{"compound": "AgPtMg₂", "space_group": "Fm-3m, no. 225", "method": "BLYP", "near-Fermi-level density of states (DOS, window half-width ≈ 0.2 eV) [states/eV per atom]": 0.320, "average band velocity magnitude at E_F [10⁵ m/s]": 10.43}
{"compound": "Ga₂Ag₃Ca", "space_group": "Cmmm, no. 65", "system": "biaxially strained by +2% in the (001) plane", "method": "MS2", "near-Fermi-level density of states (DOS, window half-width ≈ 0.2 eV) [states/eV per atom]": 0.355}
{"compound": "Sn₄AuPd", "space_group": "P4/mmm, no. 123", "method": "HISS+SOC", "near-Fermi-level density of states (DOS, window half-width ≈ 0.2 eV) [states/eV per atom]": 0.355}
{"compound": "Pt₄CrHf", "space_group": "Pmmm, no. 47", "method": "HSE06", "remark": "not the ground state", "near-Fermi-level density of states (DOS, window half-width ≈ 0.2 eV) [states/eV per atom]": 0.449, "spin polarization near E_F [%]": 18.85, "max. atomic spin moment m_s [Bohr magnetons]": 3.421}
{"compound": "HgNiRhCd", "space_group": "F-43m, no. 216", "method": "r2SCAN", "near-Fermi-level density of states (DOS, window half-width ≈ 0.2 eV) [states/eV per atom]": 0.297, "average band velocity magnitude at E_F [10⁵ m/s]": 6.096}
{"compound": "FeZnSb", "space_group": "P4/nmm, no. 129", "system": "at the lattice parameters of CuFeSb", "method": "PBEsol+SOC", "near-Fermi-level density of states (DOS, window half-width ≈ 0.2 eV) [states/eV per atom]": 0.918, "max. atomic spin moment m_s [Bohr magnetons]": 2.207, "max. abs. orbital moment on a single atom [Bohr magnetons]": 0.092}
{"compound": "AlAuTi", "space_group": "I4mm, no. 107", "method": "WC", "near-Fermi-level density of states (DOS, window half-width ≈ 0.2 eV) [states/eV per atom]": 0.568, "average band velocity magnitude at E_F [10⁵ m/s]": 3.915}
{"compound": "Cu₂CaSi₂N", "space_group": "I4/mmm, no. 139", "method": "HSE06", "near-Fermi-level density of states (DOS, window half-width ≈ 0.2 eV) [states/eV per atom]": 0.239}
{"compound": "NbTaCN", "space_group": "Pmma, no. 51", "method": "r2SCAN", "near-Fermi-level density of states (DOS, window half-width ≈ 0.2 eV) [states/eV per atom]": 0.429}
{"compound": "zinc blende CoN", "system": "uniaxially strained by -1.5% along [110]", "method": "rSCAN", "near-Fermi-level density of states (DOS, window half-width ≈ 0.2 eV) [states/eV per atom]": 0.691, "average band velocity magnitude at E_F [10⁵ m/s]": 5.198}
{"compound": "Cd₄YSr", "space_group": "I-4m2, no. 119", "method": "r2SCAN+SOC", "near-Fermi-level density of states (DOS, window half-width ≈ 0.2 eV) [states/eV per atom]": 0.718}
{"compound": "AlMo₃", "space_group": "Immm, no. 71", "method": "LDA", "near-Fermi-level density of states (DOS, window half-width ≈ 0.2 eV) [states/eV per atom]": 0.734, "average band velocity magnitude at E_F [10⁵ m/s]": 3.878}
{"compound": "Ga₂In₂N₃As", "space_group": "Pmm2, no. 25", "system": "biaxially strained by +2.4% in the (010) plane", "method": "optB86b-vdW", "near-Fermi-level density of states (DOS, window half-width ≈ 0.2 eV) [states/eV per atom]": 0.119}
{"compound": "MnTi₃", "space_group": "Immm, no. 71", "method": "WC", "near-Fermi-level density of states (DOS, window half-width ≈ 0.2 eV) [states/eV per atom]": 0.922, "average band velocity magnitude at E_F [10⁵ m/s]": 2.678}
{"compound": "SnAuCu", "space_group": "F-43m, no. 216", "method": "BLYP", "near-Fermi-level density of states (DOS, window half-width ≈ 0.2 eV) [states/eV per atom]": 0.341, "average band velocity magnitude at E_F [10⁵ m/s]": 12.04}
{"compound": "AgAuSc₂", "space_group": "P4/mmm, no. 123", "method": "HSEsol+SOC", "near-Fermi-level density of states (DOS, window half-width ≈ 0.2 eV) [states/eV per atom]": 0.552, "average band velocity magnitude at E_F [10⁵ m/s]": 5.976}
{"compound": "PtRhMoTa", "space_group": "Pmmm, no. 47", "method": "WC", "near-Fermi-level density of states (DOS, window half-width ≈ 0.2 eV) [states/eV per atom]": 0.529, "average band velocity magnitude at E_F [10⁵ m/s]": 6.203}
{"compound": "AlMoV₂", "space_group": "Ama2, no. 40", "method": "HSE06", "near-Fermi-level density of states (DOS, window half-width ≈ 0.2 eV) [states/eV per atom]": 0.570}
{"compound": "Ta₆O", "space_group": "C2/m, no. 12", "system": "pressurized to 5 GPa", "method": "BEEF-vdW", "near-Fermi-level density of states (DOS, window half-width ≈ 0.2 eV) [states/eV per atom]": 0.526}
{"compound": "Cd₂Fe", "space_group": "Cmcm, no. 63", "system": "at the lattice parameters of FeZn₂", "method": "LDA", "near-Fermi-level density of states (DOS, window half-width ≈ 0.2 eV) [states/eV per atom]": 0.430, "spin polarization near E_F [%]": -13.97, "max. atomic spin moment m_s [Bohr magnetons]": 2.005}
{"compound": "Cu₂RhMo", "space_group": "P4/mmm, no. 123", "method": "SG4", "near-Fermi-level density of states (DOS, window half-width ≈ 0.2 eV) [states/eV per atom]": 1.177, "average band velocity magnitude at E_F [10⁵ m/s]": 2.977}
{"compound": "AuCd-type IrMo", "system": "biaxially strained by -2% in the (001) plane", "method": "r2SCAN", "near-Fermi-level density of states (DOS, window half-width ≈ 0.2 eV) [states/eV per atom]": 0.670, "average band velocity magnitude at E_F [10⁵ m/s]": 5.722, "elastic strain energy [meV/atom]": 27.60, "average in-plane stress (tensile positive) [GPa]": -15.59}
{"compound": "Cd₃Ir₂Fe", "space_group": "P4/mmm, no. 123", "method": "MS2", "remark": "not the ground state", "near-Fermi-level density of states (DOS, window half-width ≈ 0.2 eV) [states/eV per atom]": 0.369, "spin polarization near E_F [%]": -14.68, "max. atomic spin moment m_s [Bohr magnetons]": 2.855}
{"compound": "Sc3TaN4", "space_group": "Cmmm", "method": "OFR2", "near-Fermi-level density of states (DOS, window half-width ≈ 0.2 eV) [states/eV per atom]": 0.224}
{"compound": "Zn2SnGeBi4", "space_group": "I-4", "method": "r2SCAN+D3(BJ)", "near-Fermi-level density of states (DOS, window half-width ≈ 0.2 eV) [states/eV per atom]": 0.077}
{"compound": "TiWO5", "space_group": "Amm2", "method": "PBEsol", "near-Fermi-level density of states (DOS, window half-width ≈ 0.2 eV) [states/eV per atom]": 0.107}
{"compound": "In₂CuNb", "space_group": "P4/mmm, no. 123", "method": "OFR2", "near-Fermi-level density of states (DOS, window half-width ≈ 0.2 eV) [states/eV per atom]": 0.260, "average band velocity magnitude at E_F [10⁵ m/s]": 6.093}
{"compound": "CaCdSi", "space_group": "P4/nmm", "system": "on the lattice of CaMgSi", "method": "LDA", "near-Fermi-level density of states (DOS, window half-width ≈ 0.2 eV) [states/eV per atom]": 0.226}
{"compound": "Sr2Cu3Ge", "space_group": "R-3m", "system": "on the lattice of Sr2Pd3Ge", "method": "HISS", "near-Fermi-level density of states (DOS, window half-width ≈ 0.2 eV) [states/eV per atom]": 0.370}
{"compound": "NbAsP", "space_group": "P4/nmm, no. 129", "system": "at the lattice parameters of HfAsP", "method": "HSE03", "near-Fermi-level density of states (DOS, window half-width ≈ 0.2 eV) [states/eV per atom]": 0.360}
{"compound": "Ga₅N₄P", "space_group": "R3m, no. 160", "method": "r2SCAN+SOC", "near-Fermi-level density of states (DOS, window half-width ≈ 0.2 eV) [states/eV per atom]": 0.043}
{"compound": "HfTiZn2", "space_group": "P4mm", "method": "OFR2", "near-Fermi-level density of states (DOS, window half-width ≈ 0.2 eV) [states/eV per atom]": 0.765, "average band velocity magnitude at E_F [10⁵ m/s]": 3.045}